First-principles data

[r2SCAN] CaZnGe2 (space group No. 11): average Bader volume of Ca = 14.7 Å^3, average Bader volume of Zn = 17.0 Å^3, average Bader volume of Ge = 25.4 Å^3